Simulation summary

Formula; Space group; Theory; Remark; Result
InScO3; No. 31; GGA-PBEsol; doubtful; hole mass (harmonic mean over directions) 1.857 m_e
CdZnMg4O6; No. 12; DFT-LDA; -; "hole mass (harmonic mean over directions) 1.440 m_e; shear modulus (Hill average) 105.1 GPa; Young's modulus (Hill average) 261.2 GPa; highest zone-centre vibration of the computed cell 577.5 cm⁻¹; energy of mixing from Mg2CdO3 and Mg2ZnO3 in the Immm structure 8.598 meV/atom; Poisson's ratio (Hill average) 0.242"
V2InAlO8; No. 12; GGA-PBEsol; doubtful; hole mass (harmonic mean over directions) 1.953 m_e
Sr3BrCl5; No. 38; optB88-vdW; doubtful; hole mass (harmonic mean over directions) 1.883 m_e